Simulation summary

Formula & System & Functional & Remark & Defect level +2/0 below E_C (positive = below the CBM), with each charge state at its minimum-energy site [eV] \\
\hline
V_O in low-density a-InGaZnO4 (5.24 g/cm³) & model 4 (168 atoms/cell) & r²SCAN & a learned potential made the glass; not checked against measurements; the RPA puts such levels lower in energy & -0.37 \\